DFT results

rev-vdW-DF2//r2SCAN+rVV10 gives the reaction SiMe3(NMe2) → SiMe3* + NMe2* (dissociative adsorption) on bare AlN film surface, (10-10) orientation (in-plane supercell area 0.93 nm²) (remark: r2SCAN+rVV10 missed its lab check on barriers) an activation barrier (from the adsorbed state) of 0.32 eV, a transition-state energy (relative to the separated reactants) of -1.41 eV and a reverse barrier of 0.94 eV.
rev-vdW-DF2//r2SCAN+rVV10 predicts that the reaction aniline → NHPh* + H* (by N-H scission, opening one of the surface's Si-N bonds) on a-Si3N4 with 4.3 F/nm² and 4.3 NH/nm² (in-plane cell area 1.16 nm²) (remark: r2SCAN+rVV10 missed its lab check on barriers; its edge-sharing tetrahedra may be unusually reactive; one patch of a glass that a learned potential made; the slab has a lower form) has an activation barrier (from the adsorbed state) of 1.06 eV and a transition-state energy (relative to the separated reactants) of 0.22 eV.
rev-vdW-DF2//r2SCAN+rVV10 predicts that the reaction 2 As (top layer) → As2(g) + a dimer vacancy (desorption of a group V dimer) at the two atoms of one dimer (bare As and bare As) on clean Si(001)-2×1, strained by +3.0% in its plane, with its top layer of As (in-plane supercell area 2.51 nm²) (remark: not checked against measurements; for the first to leave a perfect terrace; no saddle was found) has an activation barrier of 6.02 eV.
r2SCAN+rVV10 predicts that the reaction H(g) + H* → H2(g) (abstraction by a radical) at a surface Si atom on (110) face of silicon capped with hydrogen atoms (in-plane supercell area 1.25 nm²) (remark: this method missed its lab check on barriers; no saddle was found) has an activation barrier (from the start of the path) of 0.00 eV.